{"compound": "a-InGaO (In:Ga = 3:1)", "system": "O atom (bonded to 2 In and 1 Ga; 2.96 Å from the defect) at interstitial H (charge -1; as a hydroxyl; nearest metals In at 2.6 Å, Ga at 2.6 Å, In at 2.8 Å, In at 2.8 Å and In at 3.1 Å)", "method": "LAK on r2SCAN geometries", "remark": "such values missed their lab check; a learned potential made the glass; it may ionize in a larger cell; metals trap two of the electrons, and in HSE06 such forms are almost never as stable as charge +1; includes a lasting rearrangement of the glass; the sign means little, as η is near 1", "¹⁷O quadrupole coupling constant (C_Q) [MHz]": -3.53}
{"compound": "hydrogenated amorphous silicon carbide (SiC:H) with 42% H (modelled as Si40C44H60)", "system": "reaction Si-H + H2 → Si-H + H2 of one molecule with one Si-H bond, at one 1.47 Å bond picked for a low transition state, with the attacked Si bonded to 1 H and 3 C, and the leaving H to 1 Si", "method": "r2SCAN+rVV10", "remark": "this method missed its lab check on reaction energies; the glass is a bond-switching model; an exchange, so it measures only a rearrangement of the glass", "E_products − E_reactants (free molecule and empty glass as reactants, byproduct removed to the gas phase) [eV]": 0.00}
{"compound": "the reaction CH3CH2OH* + Cl* → CH3CH2O* + HCl* on Co(0001)", "method": "harmonic transition-state theory on RPBE//rev-vdW-DF2", "log₁₀(k_1/s⁻¹), forward step, per site with θ = 1 for each adsorbed reactant, T = 200 °C": 1.1, "log₁₀(k_1/s⁻¹), forward step, per site with θ = 1 for each adsorbed reactant, T = 300 °C": 3.1, "log₁₀(k_1/s⁻¹), forward step, per site with θ = 1 for each adsorbed reactant, T = 400 °C": 4.6, "common logarithm of the rate constant of the back reaction in s⁻¹ per site, at 300 °C and unit coverages": 10.0}
{"compound": "regular Si-N bond near the interface of nitrided SiO2 on Si(001)", "system": "1.5 Å into the amorphous SiO2 from interface 1, total charge 0, reaction: Si-N + H2 → Si-H + H-N", "method": "HSE06 + transition-state theory with a kT/h prefactor", "remark": "one path at one site in one model; may include a change elsewhere in the stack; not checked against measurements", "base-10 logarithm of the reverse rate constant (s⁻¹) including zero-point energy at 125 °C": -9.2, "base-10 logarithm of the reverse rate constant (s⁻¹) including zero-point energy at 400 °C": 0.0}
{"compound": "gaseous IrCl2Br2⁺", "system": "singlet, cation of: dibromodichloroiridium", "method": "ωB97X-D3(BJ)", "Hirshfeld charge of the iridium atom [e]": 0.44, "Hirshfeld partial charge on each chlorine atom [e]": 0.10, "Hirshfeld partial charge on each bromine atom [e]": 0.18}
{"compound": "beta-silicon nitride", "system": "P_Si-C_N, charge +1, spin 1/2, on the N site with 3 Si at a mean 1.73 Å, about Cs symmetry, nucleus: Si with 4 N at 1.72 to 1.78 Å, 4.28 Å from the atom with the most spin, mean of 2 alike", "method": "DD-PBE0 on HSE06 geometries", "remark": "the isotropic part lacks core polarization", "A_iso(²⁹Si) [MHz]": -1.90, "²⁹Si anisotropic HFCC A_aniso (A∥ = A_iso + 2A_aniso) [MHz]": -0.48}
{"compound": "PtAl", "space_group": "P213", "system": "free-standing 1.22 nm thick (100) film, 10 atomic layers, both faces Al/Pt-terminated and cut 0.92 Å above the next Al/Pt layer", "method": "RPBE on rescaled r2SCAN geometries", "remark": "this method missed its lab check on elements' work functions", "electron work function [eV]": 4.36}
{"compound": "oxygen vacancy defect in an amorphous HfO2 capacitor with top and bottom W(110) electrodes", "system": "1.3 Å from the electrode's outer plane at interface 2, at a site bonded to 1 Hf + 3 W, 8.8×10¹³ per cm²", "method": "HSE06", "remark": "one site in one model", "ΔN_Bader of the electrode due to the defect (positive for electrons gained)": 1.07}